Calculated properties

DFT-HSE06 predicts that LuOCl (lutetium oxychloride) (P4/nmm, tetragonal) has a calculated Eg of 6.16 eV.